Simulation summary

When dehydroxylated pyrophyllite (Al2Si4O11) (P-1) is calculated with r2SCAN+rVV10, the mean phonon frequency (Al) is 466 cm-1, the mean phonon frequency (Si) is 605 cm-1 and the mean phonon frequency (O) is 543 cm-1.